formula	space group	method	result
C$_{14}$H$_{18}$Cl$_{2}$N$_{2}$O$_{2}$Pd	P2$_{1}$/c	r²SCAN+rVV10 shifted to the HSE06 gap	long-wavelength index of refraction 1.81; electronic dielectric constant 3.28; refractive index n (λ = 589 nm) 1.87; long-wavelength refractive-index anisotropy 0.248; Δn(589 nm) 0.297; Abbe number 18
CoNb$_{8}$	I4/mmm	r²SCAN	B$_{0}$ 177 GPa
SnMnLaSrO$_{6}$	P1	r²SCAN+U shifted to the HSE06 gap	long-wavelength index of refraction 2.10; electronic dielectric constant 4.39; refractive index n (λ = 589 nm) 2.19; long-wavelength refractive-index anisotropy 0.070; Δn(589 nm) 0.061; E$_{onset}$ (direct absorption, α = 1/μm) 2.69 eV
ReRb$_{3}$H$_{8}$	I-42m	HSE	calculated lowest direct bandgap 3.24 eV; calculated band gap with SOC 3.24 eV; calculated minimum vertical band gap in the presence of SOC 3.24 eV